- ordered In0.75Al0.25Sb0.25P0.5As0.25 (Ima2, orthorhombic), under biaxial strain of -2% in the (001) plane: PBEsol volume 26.4 Å³ per atom
- CoPd3Pt12 (P4/mmm, tetragonal): SOGGA net magnetic moment 0.25 μB per atom
- Al2Hf2LiNi3 (P3m1, trigonal): PBEsol formation energy -0.47 eV per atom
- Au3InNi (I4mm, tetragonal), under biaxial strain of +2% in the (100) plane: TASK theoretical band gap 0.00 eV
- GeInTe3 (R-3, rhombohedral): HSE06+D3 volume 32.1 Å³ per atom
- Sc3Y2Ga2N7 (R3m), on the lattice of Sc3In2Ga2N7: PBEsol (remark: doubtful: the gap is so narrow that the bands may be inverted) hole mass (harmonic mean over directions) 0.570 m_e
- PbSi7C3Ge5 (R3m), at 8 GPa: r2SCAN theoretical band gap 0.00 eV
- CoPd9Sn2 (P4/mmm, tetragonal): SevenNet-0 (machine-learned potential) (remark: without LO-TO splitting) highest zone-center phonon frequency 181 cm⁻¹
- C4H16Cl6N2Pt (Immm, orthorhombic), [100] axis strained uniaxially by -1.6%: mBEEF (remark: doubtful) mean electron effective mass 1.63 electron masses
- WCuAl (Imma): EAM (force field) (remark: without LO-TO splitting) highest zone-center phonon frequency 460 cm⁻¹
- ordered Mg0.5Hg0.5S0.75Se0.25 (R3m, rhombohedral): r2SCAN volume 25.2 Å³ per atom
- ordered GaSe0.75S0.25 (P63mc, hexagonal): TASK theoretical band gap 2.26 eV